First-principles data

| Formula | Symmetry | System | Method | Remark | Work function [eV] |
|---|---|---|---|---|---|
| Cu4Al | P-3m1 | (0001) surface, 20.3 Å film | DFT (LDA) | doubtful | 5.31 |
| Ba3Pd7In2 | C2/m, #12 | (100)-oriented surface, thickness t = 14.0 Å | DFT-r2SCAN | - | 3.25 |
| Pt2AuZn7 | P3m1 | (11-20) surface, 4.3 Å film | DFT-PBEsol | - | 4.36 |
| AlOCl | - | neutral Al vacancy in a sheet, simulation box of 24 atoms | DFT (LDA) | doubtful | 7.94 |
| NbMo3S8 | Cm, #8 | sheet, 1-layer-thick film | r²SCAN+D3(BJ) | - | 6.05 |
| IrN2 | P21/c | (010) surface, 4.9 Å film | DFT-PBEsol | - | 5.68 |
| SrRuZnP | P4/nmm, #129 | (100)-oriented surface, thickness t = 11.8 Å | DFT-r2SCAN | - | 3.51 |
| ScPd | - | (110) film, thickness ≈ 9 Å, Y substituted for the outermost Sc | mBEEF | - | 2.36 |
| LaFeCN | P4/nmm, #129 | (100)-oriented surface, thickness t = 3.6 Å | BLYP | doubtful | 1.86 |
| RhPtPd4 | - | (001) film, about 13 Å thick (on the ordered crystal's own axes), with Cu for the outermost Pd | HSE12s | doubtful | 4.61 |
| Au6Ag2In | C2/m, #12 | (010)-oriented surface, thickness t = 4.2 Å | DFT-PBEsol | - | 4.92 |
| Mg5In | R32, #155 | (10-10)-oriented surface, thickness t = 6.3 Å | DFT-r2SCAN | - | 3.55 |
| W2Se3Te | Pm, #6 | sheet, layer count 2 | DFT (LDA) | doubtful | 5.45 |
| Fe2CoNi3 | P-3m1 | (10-10) surface, 6.4 Å film | DFT-HSE06 | doubtful: the cells may be in different spin or electronic states, so their differences needn't come from the stated change | 4.28 |
| CoNiInSb | P21, #4 | (001)-oriented surface, thickness t = 15.3 Å | DFT-HSE06 | - | 4.09 |
| Ba4SnP | P4/mmm, #123 | (101)-oriented surface, thickness t = 4.6 Å | DFT-PBEsol | - | 1.91 |
| Ca4Pd2N | I4/mmm, #139 | (100)-oriented surface, thickness t = 9.3 Å | HSE03 | - | 2.71 |
| Mn2Ag2AsS6 | C2/m | (110) surface, 10.1 Å film | DFT-r2SCAN | not the ground state; doubtful | 4.97 |
| Sc3Pd2Cu | P4/mmm, #123 | (110)-oriented surface, thickness t = 4.6 Å | TM | - | 3.47 |
| CaIn3Bi2 | C2/c, #15 | (001)-oriented surface, thickness t = 13.2 Å | r²SCAN+SOC | - | 3.89 |
| MoCr | Fd-3m, #227 | (311)-oriented surface, thickness t = 5.4 Å | WC | - | 3.67 |
| Mg3PdZn | - | (110) film, about 9 Å thick (on the ordered crystal's own axes), with Cd for the outermost Mg | DFT-HSE06 | - | 3.80 |
| LaRuIn4 | Pmma | (001) surface, 14.8 Å film | DFT-r2SCAN | - | 3.32 |
| Zr3ZnIn2 | P4/mmm | (110) surface, 8.7 Å film | DFT-r2SCAN | - | 3.92 |